Computed values

When orthorhombic intermetallic Ba2Ga in Pnma, No. 62 is calculated with r²SCAN+rVV10, the volumetric mass density is 4.89 g/cm³, the formation energy with respect to competing phases is 23 meV per atom, the cohesive energy of the solid is 2.82 eV per atom and the DOS at EF is 1.20 per eV per atom. We ran r²SCAN+U+rVV10 on cubic nickel orthotitanate (Ni2TiO4) in Fd-3m, No. 227 and found that its volumetric mass density is 5.27 g/cm³ and its formation energy with respect to competing phases is 11 meV per atom. We ran DFT-r2SCAN on tetragonal lanthanum cobalt oxide (La2CoO4) in I4/mmm, No. 139 and found that its volumetric mass density is 6.55 g/cm³, its formation energy with respect to competing phases is 32 meV per atom and its cohesive energy of the solid is 6.36 eV per atom. We ran DFT-r2SCAN on hexagonal zinc tungsten nitride (ZnWN2) in P63/mmc, No. 194 and found that its volumetric mass density is 11.71 g/cm³, its formation energy with respect to competing phases is 35 meV per atom and its cohesive energy of the solid is 5.17 eV per atom. When rhombohedral silver gallium aluminum carbide (AgGaAl2C) in R-3m, No. 166 is calculated with DFT-r2SCAN, the volumetric mass density is 5.76 g/cm³, the formation energy with respect to competing phases is 102 meV per atom, the cohesive energy of the solid is 4.12 eV per atom and the DOS at EF is 0.20 per eV per atom. Experiment gives GeSe (Pnma) a cohesive energy of 642 kJ/mol (heats of formation). Experiment gives GeSe (orthorhombic, Pnma) a density of 5.6 g/cm³ (298 K). When alpha-GeSe in Pnma (no spin) is calculated with r²SCAN+rVV10, the volumetric mass density is 5.32 g/cm³ and the cohesive energy of the solid is 3.59 eV per atom. When NiAs (P63/mmc) is measured, the density is 7.78 g/cm³ (nickeline, from specific gravity). We ran DFT-r2SCAN on niccolite (nickel arsenide) and found that its volumetric mass density is 7.88 g/cm³, its formation energy with respect to competing phases is 7 meV per atom, its cohesive energy of the solid is 4.04 eV per atom and its DOS at EF is 0.46 per eV per atom. When monoclinic magnesium gallium technetium nitride (MgGa14TcN16) in Cm, No. 8 is calculated with DFT-r2SCAN, the volumetric mass density is 5.93 g/cm³, the formation energy with respect to competing phases is 78 meV per atom and the cohesive energy of the solid is 4.45 eV per atom. In the lab, CdCl2 (R-3m) shows a density of 4.047 g/cm³ (hexagonal, 298 K) and a cohesive energy of 2.57 eV per atom (heats of formation). When rhombohedral cadmium chloride (CdCl2) in R-3m, No. 166 is calculated with r²SCAN+rVV10, the volumetric mass density is 4.11 g/cm³, the formation energy with respect to competing phases is -123 meV per atom and the cohesive energy of the solid is 2.75 eV per atom. When tetragonal calcium magnesium silicide (Ca5Mg4Si4) in I4/m, No. 87 is calculated with DFT-r2SCAN, the volumetric mass density is 2.17 g/cm³, the formation energy with respect to competing phases is 59 meV per atom, the cohesive energy of the solid is 3.19 eV per atom and the DOS at EF is 0.18 per eV per atom. Experiment gives CuNb2O6 (phase not stated) a density of 5.6 g/cm³. We ran DFT-r2SCAN on CuNb2O6 in Pbcn and found that its volumetric mass density is 5.64 g/cm³, its formation energy with respect to competing phases is 6 meV per atom and its cohesive energy of the solid is 6.17 eV per atom. We ran DFT-r2SCAN on orthorhombic ordered Ga1.5Al0.5O3 in Pna21, No. 33 and found that its volumetric mass density is 5.61 g/cm³, its formation energy with respect to competing phases is 15 meV per atom and its cohesive energy of the solid is 5.29 eV per atom.